Simulation summary

Calculations on orthorhombic YGa3N4 (space group Pmmm) with DFT-PBE (remark: doubtful: it includes the strain energy of another functional's geometry) yield a formation enthalpy of -0.31 eV/atom. Calculations on rhombohedral TiVO3 (space group R3c) (-0.8% (11-20) biaxial strain) with DFT-PBE yield a volume of 10.5 Å³/atom. With DFT-PBEsol, we obtain for ZrNi6Ge3Si3 (space group P-6m2) a volume of 12.6 Å³/atom. Calculations on Ru2PtCuAl (space group I4mm) with DFT-PBEsol yield a volume of 13.2 Å³/atom. With HSE06@PBE, we obtain for trigonal yttrium sesquioxide (space group P-3m1) (using the La2O3 cell parameters) a calculated band gap of 5.14 eV. Experimentally, unstrained Y2O3 (Ia-3) has a band gap of 5.6 eV (approximate value). Calculations on NaZnHBr2 (space group Pmmm) with DFT-PBEsol yield a longest center-to-vertex distance in the Na coordination polyhedron of 3.111 angstrom. Calculations on CuAu-I-type Ga2AsSb (-1.2% (001) biaxial strain) with DFT-r2SCAN yield an out-of-plane strain ε⊥ for the (001) orientation of 1.010 %. With DFT-PBEsol, we obtain for Si3C2Ge (space group P63mc) a density of states N(E) averaged over approximately EF ± 0.4 eV of 0.252 states/eV per atom.